Computed values

DFT-PBEsol run on HfNb₂VN₄(11-20) slab (P3m1), 4.4 Å film finished: γ_surf = 2.63 J/m2
DFT-PBEsol run on Pu₂Rh₂In(100) slab (P4/mbm), 7.4 Å film finished: γ_surf = 1.49 J/m2
DFT (r2SCAN) run on Hf₂NiC(001) slab (Cmcm), 5.1 Å film finished: γ_surf = 2.82 J/m2
hybrid DFT (HSE06) run on IrF4 (Fdd2), (010) surface, 11.9 Å film finished: γ_surf = 0.67 J/m2
HISS run on ZrCuSn(11-20) slab (P-6m2), 6.6 Å film (remark: doubtful: it includes the strain energy of another functional's geometry) finished: γ_surf = 1.62 J/m2
hybrid DFT (HSE06) run on Zr2C (R-3m), (11-20) surface, 5.0 Å film (remark: doubtful: it includes the strain energy of another functional's geometry) finished: γ_surf = 2.60 J/m2
r2SCAN+rVV10 run on CoNi₂Al₂(001) slab (I4/mmm), 21.5 Å film finished: γ_surf = 2.79 J/m2
r2SCAN+rVV10 run on Y₂CrMoCSi₂(010) slab (Cm), 7.4 Å film (remark: doubtful: it includes the strain energy of another functional's geometry) finished: γ_surf = 2.40 J/m2
DFT (r2SCAN) run on Mg₄Cu₅Zn(110) slab (P4/mmm), 8.7 Å film finished: γ_surf = 1.08 J/m2
EAM (force field) run on MgPd₂Cu(110) slab (Fm-3m), 6.4 Å film finished: γ_surf = 0.97 J/m2
hybrid DFT (HSE06) run on Sn₂HgBi₂(100) slab (P-1), 13.2 Å film (remark: doubtful: it includes the strain energy of another functional's geometry) finished: γ_surf = 0.34 J/m2
DFT (LDA) run on SrN₆(010) slab (Fddd), 5.7 Å film (remark: doubtful: it includes the strain energy of another functional's geometry) finished: γ_surf = 0.36 J/m2
MS-PBEl run on LaRhCuZn (R3m), (11-20) surface, 8.5 Å film (remark: doubtful: it includes the strain energy of another functional's geometry) finished: γ_surf = 1.14 J/m2
DFT (r2SCAN) run on Mg₂NbPd₃(101) slab (P4/mmm), 14.1 Å film finished: γ_surf = 1.73 J/m2
PET-MAD-S 1.6 (machine-learned potential) run on Ag₃InSn₂(010) slab (Cmcm), 4.3 Å film finished: γ_surf = 0.65 J/m2
SevenNet-l3i5 (machine-learned potential) run on SbP₅(001) slab (P2₁/m), 16.3 Å film finished: γ_surf = 0.22 J/m2